Simulation summary

Calculations on the reaction [C4H9S]* + HfCp(NMe2)3 → NMe2* + [C4H9S]Hf(C5H5)(NMe2)2* (HfCp(NMe2)3 = (cyclopentadienyl)tris(dimethylamido)hafnium) at a full inhibitor layer of diethyl sulfide (bound by Et2S → C4H9S* + ½ H2; 2.7 per nm²) on clean (111) surface of copper (lateral cell area: 1.48 nm²) with r2SCAN+rVV10 (remark: an unconfirmed saddle) yield a Bader net atomic charge of the reacting Cu at the saddle point of 0.21 e, a Bader net atomic charge of the reacting S at the saddle point of -0.21 e, a Bader net atomic charge of the reacting Hf at the saddle point of 2.27 e and a Bader net atomic charge of the reacting N at the saddle point of -1.14 e.